Calculated properties

DFT-r2SCAN run on GaCo4CuS8 in No. 216 finished: frequency of the strongest Raman-active phonon = 286 1/cm, integrated intensity of the strongest Raman line as a percentage of the total = 26, Raman efficiency of the strongest peak = 5900 ×10⁻⁹ per cm per sr, Raman scattering efficiency dS/dΩ summed over all modes = 23000 ×10⁻⁹ per cm per sr, average electronic dielectric constant = 14.01
r²SCAN+U run on MnCo3MgO8 in No. 5, temperature: 600 K finished: cubic force at classical thermal amplitudes (% of harmonic) = 19, four-phonon share of heat-carrying phonon scattering in per cent = 14, wave-like tunneling share of κ_L in percent = 7
DFT-r2SCAN run on InLa3O6 in No. 36, temperature: 600 K finished: phonon frequency at which cumulative κ_lat reaches 50% of the total = 47 1/cm, phonon frequency at which cumulative κ_lat reaches 90% of the total = 140 1/cm
r²SCAN with spin–orbit coupling run on Mo2WTe6 in No. 156, electron transport (remark: The undoped crystal's own electrons and holes change the coefficient by 10 μV/K or more up to 10¹⁸ per cm³ at 600 K and up to 10¹⁹ at 900 K, and the second set's often at heavier doping and lower temperature too. Those values hang on the gap, and on giving electrons and holes the same relaxation time. r2SCAN usually makes a gap too narrow. HSE06 gives these bands a gap of 0.87 eV) finished: 600 K Seebeck coefficient when doped to 1e+18 carriers per cubic centimeter = -657 uV/K, 600 K Seebeck coefficient when doped to 1e+19 carriers per cubic centimeter = -498 uV/K, 600 K Seebeck coefficient when doped to 1e+20 carriers per cubic centimeter = -303 uV/K, 600 K Seebeck coefficient when doped to 1e+21 carriers per cubic centimeter = -123 uV/K
DFT-r2SCAN run on Na2Cu2Si4O11 in P-1 finished: single-axis rms displacement u_rms (Na, 0 K) = 0.069 angstrom, single-axis rms displacement u_rms (Cu, 0 K) = 0.041 angstrom, single-axis rms displacement u_rms (Si, 0 K) = 0.042 angstrom, single-axis rms displacement u_rms (O, 0 K) = 0.060 angstrom
DFT-r2SCAN run on WCa2SrO6 in No. 146 finished: average ħω_LO = 72 meV
r²SCAN with spin–orbit coupling run on cubic ruthenium ditelluride, mobile holes (h⁺) (remark: The undoped crystal's own electrons and holes change the coefficient by 10 μV/K or more up to 10¹⁸ per cm³ at 300 K, up to 10²⁰ at 600 K and up to 10²¹ at 900 K, and the second set's often at heavier doping and lower temperature too. Those values, of which some even have their sign reversed, hang on the gap, and on giving electrons and holes the same relaxation time. r2SCAN usually makes a gap too narrow. HSE06 gives these bands a gap of 0.72 eV) finished: max. power factor/τ (T = 300 K) = 36 ×10¹⁰ W/(m K² s), max. power factor/τ (T = 600 K) = 48 ×10¹⁰ W/(m K² s), max. power factor/τ (T = 900 K) = 47 ×10¹⁰ W/(m K² s)
r²SCAN+U+rVV10 run on Fe(H2PO4)2·2H2O in No. 14 finished: single-axis rms displacement u_rms (Fe, 298 K) = 0.095 angstrom, single-axis rms displacement u_rms (H, 298 K) = 0.164 angstrom, single-axis rms displacement u_rms (P, 298 K) = 0.098 angstrom, single-axis rms displacement u_rms (O, 298 K) = 0.128 angstrom